1. V3W5 [No. 229]: PET-OMat-S (machine-learned potential) frequency of the lowest Γ-point optical mode (negative values denote imaginary frequencies) 142.1 cm^-1